Computed values

* monoclinic Cu3Hf2Pd4 [C2/m, No. 12]: r2SCAN meta-GGA colour parameter L* 76, a* 3, CIE b* -1, chroma (C*ab) 3
* orthorhombic Ge3La2Si [Pmm2, No. 25]: r2SCAN meta-GGA colour parameter L* 76, a* 2, CIE b* -1, chroma (C*ab) 3
* monoclinic Au4Cu3 [C2/m, No. 12]: r2SCAN meta-GGA colour parameter L* 84, a* 2, CIE b* 10, chroma (C*ab) 10
* NiRh2S4 [Imma]: r2SCAN meta-GGA colour parameter L* 74, a* 0.00, CIE b* 2, chroma (C*ab) 2
* monoclinic AsGeIr [P2_1/c, No. 14]: r2SCAN meta-GGA colour parameter L* 72, a* 0.00, CIE b* -2, chroma (C*ab) 2
* orthorhombic Ir2La2Ni [Immm, No. 71]: r2SCAN meta-GGA colour parameter L* 79, a* 1, CIE b* 2, chroma (C*ab) 3
* tetragonal Ge2NiPdSr [I-4m2, No. 119]: r2SCAN meta-GGA colour parameter L* 68, a* 3, CIE b* -8, chroma (C*ab) 9
* Au4In3Si [Pmm2]: r2SCAN meta-GGA colour parameter L* 91, a* 0.00, CIE b* 1, chroma (C*ab) 1
* Ti2NbMo3 [Imma]: r2SCAN meta-GGA colour parameter L* 78, a* 1, CIE b* -1, chroma (C*ab) 1
* orthorhombic AuBi5Ca6 [Cmmm, No. 65]: r2SCAN+rVV10 colour parameter L* 78, a* -4, CIE b* 16, chroma (C*ab) 16
* tetragonal Ge3RhSr [I4mm, No. 107]: r2SCAN meta-GGA colour parameter L* 75, a* 12, CIE b* 4, chroma (C*ab) 13
* PbY5Te4 [I4/m]: r2SCAN+rVV10 colour parameter L* 65, a* -4, CIE b* 4, chroma (C*ab) 5
* LaRuGa5 [P4/mmm]: r2SCAN meta-GGA colour parameter L* 77, a* 0.00, CIE b* -2, chroma (C*ab) 2
* TiNb2Ge [Cmcm]: r2SCAN meta-GGA colour parameter L* 79, a* 1, CIE b* 5, chroma (C*ab) 5
* monoclinic MgPd4Zn [C2/m, No. 12]: r2SCAN meta-GGA colour parameter L* 80, a* 1, CIE b* 6, chroma (C*ab) 6
* monoclinic Rh4Zn3Zr2 [C2/m, No. 12]: r2SCAN meta-GGA colour parameter L* 77, a* 1, CIE b* 4, chroma (C*ab) 4
* BaAgIn2Sn [I4mm]: r2SCAN meta-GGA colour parameter L* 81, a* 4, CIE b* -4, chroma (C*ab) 6
* tetragonal AuSb4Y2 [P-4m2, No. 115]: r2SCAN+rVV10 colour parameter L* 74, a* 0.00, CIE b* 0.00, chroma (C*ab) 1
* hexagonal CHf2P [P6_3/mmc, No. 194]: r2SCAN meta-GGA colour parameter L* 70, a* 4, CIE b* -1, chroma (C*ab) 4
* tetragonal Fe4Ge [I4/m, No. 87]: r2SCAN meta-GGA colour parameter L* 78, a* 0.00, CIE b* 2, chroma (C*ab) 2
* rhombohedral PtSe6Ti3 [R-3, No. 148]: r2SCAN meta-GGA colour parameter L* 68, a* 6, CIE b* -2, chroma (C*ab) 6
* monoclinic La3P4Pd7 [C2/m, No. 12]: r2SCAN meta-GGA colour parameter L* 73, a* 1, CIE b* 1, chroma (C*ab) 2
* triclinic In5Mg4Zn [P-1, No. 2]: r2SCAN meta-GGA colour parameter L* 95, a* 0.00, CIE b* -1, chroma (C*ab) 1
* monoclinic CTe2Y3 [C2/c, No. 15]: r2SCAN+rVV10 colour parameter L* 64, a* -3, CIE b* -2, chroma (C*ab) 4
* orthorhombic InLa2Ru2 [Immm, No. 71]: r2SCAN meta-GGA colour parameter L* 78, a* 1, CIE b* -1, chroma (C*ab) 1
* Mg4PdGa [I422]: r2SCAN meta-GGA colour parameter L* 90, a* -1, CIE b* 4, chroma (C*ab) 4
* tetragonal InMn2Ni9 [P4/mmm, No. 123]: r2SCAN meta-GGA colour parameter L* 83, a* -1, CIE b* 3, chroma (C*ab) 3
* Pd7AgAs2 [I4/mmm]: r2SCAN meta-GGA colour parameter L* 77, a* 2, CIE b* 1, chroma (C*ab) 2
* orthorhombic AlBaGa2Pd2 [Cmcm, No. 63]: r2SCAN meta-GGA colour parameter L* 78, a* 2, CIE b* 1, chroma (C*ab) 3
* tetragonal IrPd4Zn5 [P4/mmm, No. 123]: r2SCAN meta-GGA colour parameter L* 79, a* 3, CIE b* 8, chroma (C*ab) 8
* SrCu2In2 [C2/m]: r2SCAN meta-GGA colour parameter L* 76, a* 5, CIE b* 2, chroma (C*ab) 6
* tetragonal Mg4Pd2Sr [P4_2/mnm, No. 136]: r2SCAN meta-GGA colour parameter L* 87, a* -2, CIE b* 7, chroma (C*ab) 8